formula & symmetry & method & result \\
\hline
tetragonal Nb$_{3}$C$_{2}$ & P4/mbm & mBEEF & volume 11.9 Å3/atom \\
trigonal BaAg$_{2}$Te$_{2}$ & P$\bar{3}$m1 & DFT-r2SCAN & volume 31.5 Å3/atom \\
tetragonal Rb$_{2}$Ca$_{2}$PAs & P4mm & DFT-r2SCAN & calculated band-gap energy 1.94 eV \\
monoclinic InGaS$_{2}$ & C2/c & DFT (LDA) & formation energy -0.65 eV atom⁻¹ \\